Calculated properties

- c-silicon, interstitial molybdenum atom, in the energetically most favorable arrangement on its migration route: DFT-PBEsol (remark: the same calculation in r2SCAN missed its lab check) triply degenerate eigenvalue of the elastic dipole tensor (q = 0, > 0 for dilatation of the crystal) 0.7 eV